Q: What does PBE+D3(BJ) give for 1T-hafnium disulfide (biaxial ε_∥ = -0.8%, (0001) plane)?
A: The cell volume per atom is 21.2 A^3/atom.

Q: What does PET-OMAD-S (machine-learned potential) give for beta-strontium disilicide (biaxial ε_∥ = +1.5%, (001) plane)?
A: The strain energy is 3.164 meV atom⁻¹ and the average in-plane stress (σ_xx + σ_yy)/2 (tensile > 0) is 1.491 GPa.

Q: What does GFN1-xTB (tight binding) give for Ge2Si [P3m1, no. 156] (biaxial ε_∥ = +3%, (0001) plane)?
A: The cell volume per atom is 24.5 A^3/atom.

Task: estimate the PBEsol result for Ge2ZrSiO6 [P4/mmm, no. 123].
Answer: electron band mass 0.21 m_0

Q: What does PBEsol give for Ga2TeS [P4/mmm, no. 123] (at p = 1 GPa)?
A: The density of states within about 0.2 eV of the Fermi energy is 0.314 states/eV per atom and the average v_F is 9.502 10⁵ m/s.

Task: estimate the PBEsol result for RuMoCN [P63mc].
Answer: E_form 0.11 eV atom⁻¹

Q: What does LDA give for wurtzite boron phosphide?
A: The modulus of rigidity (Hill average) is 169.1 GPa, the isotropic Young's modulus in the Voigt–Reuss–Hill (VRH) scheme is 384.9 GPa, the C11 is 428.2 GPa, the C12 is 67.04 GPa and the C13 is 30.29 GPa.
When BP (F-43m) is measured, the shear modulus is 136 GPa and the Young's modulus is 324 GPa.

Q: What does PBE give for InGaAsSb [R3m, no. 160] ((0001) in-plane biaxial strain of +2%, no out-of-plane cell relaxation)?
A: The density of states within about 0.2 eV of the Fermi energy is 0.117 states/eV per atom, the strain energy is 7.299 meV atom⁻¹ and the average in-plane stress (σ_xx + σ_yy)/2 (tensile > 0) is 1.835 GPa.

Q: What does PBE+U give for NaVW2O8 [P2/c, no. 13]?
A: The net spin moment is 0.00 μB/atom.

Q: What does PBEsol give for zinc oxide [Cmc2_1, no. 36]?
A: The calculated bandgap is 0.62 eV.
Measurements on ZnO (wurtzite, P63mc) find a band gap of 3.37 eV (bulk).

Task: estimate the PBE result for Zn6AlSb [R-3m, no. 166].
Answer: calculated bandgap 0.00 eV

Q: What does r2SCAN+rVV10 give for InV2CoH6 [Amm2, no. 38]?
A: The density of states within about 0.2 eV of the Fermi energy is 0.398 states/eV per atom.

Task: estimate the rVV10 result for Sn5Ge3O8 [P4mm, no. 99] (P4mm chemical order, 17% hetero-pairs).
Answer: cell volume per atom 17.4 A^3/atom

Q: What does GFN1-xTB (tight binding) give for HfTi6C7 [R-3m] (-4.5% biaxial strain in the (0001) plane)?
A: The strain energy is 69.54 meV atom⁻¹ and the average in-plane stress (σ_xx + σ_yy)/2 (tensile > 0) is -26.50 GPa.

Q: What does PBEsol give for ZrTiC2 [P4/mmm]?
A: The cell volume per atom is 11.4 A^3/atom.

Task: estimate the MACE-MPA-0 (machine-learned potential) result for Ru5GeSi2 [P2/m, no. 10] (biaxial ε_∥ = -3%, (100) plane).
Answer: strain energy 30.09 meV atom⁻¹ and average in-plane stress (σ_xx + σ_yy)/2 (tensile > 0) -12.05 GPa